Task: estimate the SevenNet-0 (machine-learned potential) result for the scandium indium yttrium nitride Sc₃InYN₅ (R3m, no. 160).
Answer: bulk elastic modulus 177 GPa

Q: What does MACE-MPA-0 (machine-learned potential) give for Ba2ZrSnO6 (P4/mmm)?
A: The bulk elastic modulus is 141 GPa.